Cu6Ti2HfMg3 [Cmmm] by MACE-MPA-0 (machine-learned potential) => bulk modulus B0 83 GPa
MoPt3Si5 [P3m1] by DFT-PBEsol => elastic tensor component C33 252.1 GPa, elastic tensor component C44 31.66 GPa, Hill-averaged Poisson ratio 0.415, polycrystalline longitudinal sound velocity 4.803 km s⁻¹, shear sound speed (polycrystalline) 1.826 km s⁻¹, ΘD (elastic) 244.1 K
FeCo3Si2 [C2/m] by hybrid DFT (HSE06) (remark: doubtful) => volume 10.9 Å³ per atom
Pb2Ta2O7 [C2/m] by hybrid DFT (HSE06) => calculated band gap Eg 4.13 eV